First-principles data

When Sc2ZrZn6 [P6/mmm, no. 191] is calculated with r2SCAN, the DOS at EF is 0.54 per eV per atom.
We ran r2SCAN on Y4PNSe2 [P2/m, no. 10] and found that its DOS at EF is 0.30 per eV per atom.
When LaRhCuZn [R3m, no. 160] is calculated with r2SCAN, the DOS at EF is 0.46 per eV per atom.
We ran r2SCAN on Cr2MnPd9 [P4/mmm, no. 123] and found that its DOS at EF is 1.16 per eV per atom.